Within PBEsol ΔSCF on r²SCAN+rVV10 geometries, a C atom (bonded to H and 2 C, and to Mo of the surface; C-C 1.44 to 1.46 Å, C-surface Mo 2.46 Å) of intact adsorbed PhSH on clean Mo(110) surface (0.89 nm⁻² coverage) (remark: not checked against measurements; at best metastable, as a reacted form is lower) is found to have a core-level C 1s binding-energy shift (relative to C bonded to H and 2 C in gaseous PhSH, 1.39 and 1.40 Å from its heavy neighbours, after adding the adsorbate-free surface's work function) of -0.66 eV.

Within r²SCAN+rVV10//rev-vdW-DF2, HCN on Al/Sc-terminated Al₃Sc(111) (remark: the same calculation in rev-vdW-DF2 missed its lab check on binding energies) is found to have an adsorption free energy in the harmonic approximation at 200 °C and 10 Pa of -0.72 eV, an adsorption free energy in the harmonic approximation at 300 °C and 10 Pa of -0.46 eV and an adsorption free energy in the harmonic approximation at 400 °C and 10 Pa of -0.21 eV.